Computed values

crystal; case; theory; remark; P–Ru(surf) bond length [Å]; height h above the top non-H atom of the adsorbate-free slab [Å]
adsorbate-free Ru(0001); P atom (bonded to 3 Ru of the surface) of reacted PH3 (split into P (on Ru) and 3 × H (on Ru)), coverage 0.99 per nm²; r2SCAN+rVV10; other products may be lower; 2.28; 1.7